Calculated properties

With HSE06, we obtain for the (100) surface of C16H8In2O10 (I4122) (ending in H (out of In2H) over half a plane of H2O4, 2 O, 2 In (out of In2H) and 2 C, from the bulk band edges) an electron affinity (EA) of 2.7 eV. With r2SCAN+U, we obtain for the (10-11) surface of NiF3 (R-3) (ending in F over F and Ni, from the bulk band edges) (remark: The electron affinity lies outside the usual range, so it may be wrong) an electron affinity (EA) of 9.4 eV. With HSE06, we obtain for the MnIn₂SnO₆ (112̄0) surface (R3) (O termination above 2 O, from the bulk band edges) an electron affinity (EA) of 4.9 eV. Calculations on the (001) facet of barium trisulfide (BaS₃) (P2₁2₁2) (S termination above S and BaS, from the bulk band edges) with r2SCAN+rVV10 yield an electron affinity (EA) of 4.5 eV. With r²SCAN, we obtain for the (110) facet of manganese tetraphosphide (MnP₄) (Cc) (a half layer of P termination above P and MnP, from the bulk band edges) an electron affinity (EA) of 4.3 eV. With HSE06, we obtain for the monoclinic scandium(III) oxide (201̄) surface (O termination above O and 2 Sc, from the bulk band edges) an electron affinity (EA) of 2.7 eV. Calculations on the chalcopyrite copper gallium telluride (110) surface (I4̄2d) (CuGaTe₂ termination above CuGaTe₂, from the bulk band edges) with HSE06 yield an electron affinity (EA) of 3.8 eV. Calculations on the NbP₂S₈ (001) surface (P4̄n2) (2 S termination above P, from the bulk band edges) with r²SCAN yield an electron affinity (EA) of 3.9 eV. Calculations on the (001) facet of dipotassium monofluorophosphate (K₂PO₃F) (Pnma) (K termination above 2 O, from the bulk band edges) with HSE06 yield an electron affinity (EA) of -0.3 eV. With HSE06, we obtain for the Sr₂NbN₃ (001) surface (C2/c) (N termination above Sr, from the bulk band edges) an electron affinity (EA) of 1.5 eV. Calculations on the (100) surface of PbIn2S4 (Pnma) (ending in Pb over S, from the bulk band edges) with HSE06 yield an electron affinity (EA) of 3.5 eV. Calculations on the (111) facet of lead(II) selenide (PbSe) (Cmcm) (PbSe termination above PbSe, from the bulk band edges) with r2SCAN+rVV10 yield an electron affinity (EA) of 3.8 eV. When PbSe (Fm-3m) is measured, the electron affinity is 4.2 eV. Calculations on the AgOF (001) surface (P1̄) (a half layer of O termination above a half layer of O and Ag, from the bulk band edges) with HSE06 yield an electron affinity (EA) of 4.2 eV. Calculations on the InIrSe₃ (0001) surface (R3̄) (3 Se termination above Ir, from the bulk band edges) with r2SCAN+rVV10 yield an electron affinity (EA) of 5.7 eV. With HSE06, we obtain for the (001) surface of Pr4N2Te3 (Pnma) (ending in Te over Pr, from the bulk band edges) (remark: 4f levels left out) an electron affinity (EA) of 3.1 eV. With r2SCAN+U, we obtain for the ZnNi₄O₅ (010) surface (C2/m) (ZnNi₄O₅ termination above ZnNi₄O₅, from the bulk band edges) an electron affinity (EA) of 2.6 eV. With r2SCAN+rVV10, we obtain for the (100) surface of BiSnBS4 (P21) (ending in half a plane of S over B, from the bulk band edges) an electron affinity (EA) of 4.2 eV. With HSE06, we obtain for the Ca₃MnN₃ (111) surface (Cmcm) (Ca termination above Ca and N, from the bulk band edges) an electron affinity (EA) of 2.2 eV. Calculations on the (110) surface of KSi2P3 (C2/c) (ending in 2 P over 2 Si, from the bulk band edges) with HSE06 yield an electron affinity (EA) of 3.4 eV. Calculations on the Si₂BP (101) surface (I4̄2d) (P termination above Si, from the bulk band edges) with HSE06 yield an electron affinity (EA) of 4.8 eV. With r²SCAN, we obtain for the Ba₃Sc₂O₅F₂ (001) surface (I4/mmm) (F termination above Ba, from the bulk band edges) an electron affinity (EA) of -0.9 eV. Calculations on the (110) surface of Pb2Ti4O9F2 (C2/m) (ending in Pb over O, from the bulk band edges) with HSE06 yield an electron affinity (EA) of 3.4 eV. Calculations on the (110) surface of Bi2TeO6 (Cmce) (ending in half a plane of TeO2 over O, from the bulk band edges) with HSE06 yield an electron affinity (EA) of 4.6 eV. With HSE06, we obtain for the (001) facet of magnesium perchlorate (Mg(ClO₄)₂) (P2₁/c) (a half layer of O termination above a half layer of O, a half layer of Cl, a half layer of O, a half layer of O and Mg, from the bulk band edges) an electron affinity (EA) of 2.3 eV. With r2SCAN+rVV10, we obtain for the (101) facet of cotunnite (lead dichloride) (Pnma) (Cl termination above Pb, from the bulk band edges) an electron affinity (EA) of 3.1 eV. With HSE06, we obtain for the LiSrN (101) surface (P4₂/mmc) (a half layer of Li termination above Sr, from the bulk band edges) an electron affinity (EA) of 1.1 eV. Calculations on the C₂₂H₂₄CuN₄O₄ (111̄) surface (P1̄) (O (out of CONH) termination above a half layer of C₂O₂H₄, 2 C, CH₃, CNH (out of CONH) and CH, from the bulk band edges) with r2SCAN+rVV10 yield an electron affinity (EA) of 4.5 eV. With HSE06, we obtain for the (101̄1) facet of barium manganese niobate (Ba₃MnNb₂O₉) (P3̄m1) (a half layer of MnO₂ termination above BaO, from the bulk band edges) an electron affinity (EA) of 1.7 eV. Calculations on the YAgSe₂ (011) surface (P2₁2₁2₁) (Ag termination above Se, from the bulk band edges) with r²SCAN yield an electron affinity (EA) of 3.9 eV. Calculations on the (101̄) facet of antimony tritelluride (Sb₂Te₃) (C2/m) (Te termination above Sb, from the bulk band edges) with r2SCAN+rVV10 yield an electron affinity (EA) of 4.3 eV. Calculations on the YCuZnAs₂ (112̄0) surface (P3m1) (YCuZnAs₂ termination above YCuZnAs₂, from the bulk band edges) with r²SCAN yield an electron affinity (EA) of 3.6 eV. With HSE06, we obtain for the C₁₆H₁₆I₂O₁₄Zn₂ (101̄) surface (C2) (O (out of HO) termination above O (out of HO), 2 H, C (out of COI), OI (out of COI), H (out of HO), H (out of HO) and CH, from the bulk band edges) an electron affinity (EA) of 3.1 eV.